First-principles data

compound; space group; case; theory; remark; result
W2NbGe2; P4/mbm; on the lattice of Hf2NbGe2; r²SCAN; -; density of states within about 0.2 eV of the Fermi level 0.815 states/eV per atom
CoCu5Pd3; #44; at a pressure of 20 GPa; r²SCAN; doubtful: the run may have ended in a false, metastable or unconverged electronic or spin state; "density of states within about 0.2 eV of the Fermi level 0.567 states/eV per atom; spin polarisation near the Fermi level -49.43 %; largest spin moment on one atom 1.992 μB"
VFe3; #223; -; LAK; doubtful; "density of states within about 0.2 eV of the Fermi level 0.728 states/eV per atom; spin polarisation near the Fermi level -15.65 %; largest spin moment on one atom 2.858 μB"
CaTeSe2; #99; constrained to the BaTeSe2 lattice; LDA; doubtful: the k-mesh, or the interpolation on it, may be too coarse; density of states within about 0.2 eV of the Fermi level 0.011 states/eV per atom
Pt2In; #194; at a pressure of 15 GPa; HSE; -; density of states within about 0.2 eV of the Fermi level 0.193 states/eV per atom
HfSc2Pt2Ag3; Amm2; at 10 GPa; GGA-PBEsol; -; density of states within about 0.2 eV of the Fermi level 0.550 states/eV per atom
Ca3Ag2In; #123; -; HSE; doubtful; density of states within about 0.2 eV of the Fermi level 0.595 states/eV per atom
Sc4FeAl3; #123; biaxially strained by +2.4% in the (001) plane, cell otherwise fixed; r²SCAN; -; "density of states within about 0.2 eV of the Fermi level 0.328 states/eV per atom; mean in-plane stress, positive in tension 4.505 GPa"
Ni8Cd; #139; -; WC; -; "density of states within about 0.2 eV of the Fermi level 1.736 states/eV per atom; spin polarisation near the Fermi level -74.62 %; largest spin moment on one atom 0.559 μB"
NaSnTe2; I4/mcm; -; vdW-DF-cx; -; density of states within about 0.2 eV of the Fermi level 0.280 states/eV per atom
W4Al3; I4/mmm; on the lattice of V4Al3; GGA-PBEsol; -; density of states within about 0.2 eV of the Fermi level 0.607 states/eV per atom
PtAgCu6; #123; -; BEEF-vdW; doubtful; density of states within about 0.2 eV of the Fermi level 0.268 states/eV per atom
ordered Hf2In0.5Ga0.5; #65; -1.2% [010] uniaxial strain; r²SCAN; -; "density of states within about 0.2 eV of the Fermi level 0.370 states/eV per atom; energy relative to the unstrained cell 0.485 meV/atom; uniaxial stress, positive in tension -0.730 GPa"
CoIn6; #123; +2% [100] uniaxial strain, lateral dimensions fixed; r²SCAN; -; "density of states within about 0.2 eV of the Fermi level 0.606 states/eV per atom; energy relative to the unstrained cell 2.804 meV/atom; uniaxial stress, positive in tension 1.800 GPa"
Co2CuSi2; #160; -; r²SCAN; -; density of states within about 0.2 eV of the Fermi level 0.465 states/eV per atom
L12 VPd3; -; +0.5% isotropic strain within the (001) plane; GGA-PBEsol; -; "density of states within about 0.2 eV of the Fermi level 1.173 states/eV per atom; spin polarisation near the Fermi level 88.43 %; largest spin moment on one atom 1.275 μB; energy relative to the unstrained cell 0.544 meV/atom; mean in-plane stress, positive in tension 1.382 GPa"
TiGe2; #180; -; OFR2; -; density of states within about 0.2 eV of the Fermi level 0.458 states/eV per atom
cubic BaNbO3; -; -0.5% isotropic strain within the (111) plane; rSCAN; -; density of states within about 0.2 eV of the Fermi level 0.250 states/eV per atom
Mg4RuAg3; P4/mmm; -; r²SCAN; -; density of states within about 0.2 eV of the Fermi level 0.536 states/eV per atom
Co2TiSi2; #139; -; HSE; -; density of states within about 0.2 eV of the Fermi level 0.319 states/eV per atom
AgRu; #123; -; LDA; -; "density of states within about 0.2 eV of the Fermi level 1.386 states/eV per atom; mean Fermi velocity 3.726 10⁵ m/s; largest spin moment on one atom 0.000 μB"
LaIrCoO6; #149; at a pressure of 8 GPa; GGA-PBEsol; doubtful; density of states within about 0.2 eV of the Fermi level 0.504 states/eV per atom
Cu3Te2; Cmcm; on the lattice of Pd3Te2; r²SCAN; -; density of states within about 0.2 eV of the Fermi level 0.536 states/eV per atom
Pd2CuSn; #225; -; TPSS; -; "density of states within about 0.2 eV of the Fermi level 0.390 states/eV per atom; mean Fermi velocity 9.035 10⁵ m/s"
AgMnAuAsTe4; #82; -; AM05; -; "density of states within about 0.2 eV of the Fermi level 0.291 states/eV per atom; spin polarisation near the Fermi level 59.86 %; largest spin moment on one atom 3.905 μB"
ScHfGa; #129; constrained to the ScHfSn lattice; v2-sregTM; -; density of states within about 0.2 eV of the Fermi level 0.884 states/eV per atom
A15 Nb3Sn; -; -; r²SCAN+SOC; -; density of states within about 0.2 eV of the Fermi level 1.378 states/eV per atom
Hf5TaSiC3; P3m1; -; LDA; -; density of states within about 0.2 eV of the Fermi level 0.483 states/eV per atom
IrGe; Pnma; +5.4% shear strain between [100] and [001]; LDA; -; density of states within about 0.2 eV of the Fermi level 0.532 states/eV per atom
2H-NbSe2; P63/mmc; +4.5% uniaxial strain along [1-100], other dimensions held; HSE06+D3(BJ); -; "density of states within about 0.2 eV of the Fermi level 0.764 states/eV per atom; energy relative to the unstrained cell 20.48 meV/atom; uniaxial stress, positive in tension 7.074 GPa"
Zr3NbTi2Ge4; Amm2; -1.6% biaxial strain in the (100) plane; r²SCAN-L; -; density of states within about 0.2 eV of the Fermi level 0.830 states/eV per atom
Ti3Pd5; #123; at a pressure of 5 GPa; r²SCAN; -; density of states within about 0.2 eV of the Fermi level 0.614 states/eV per atom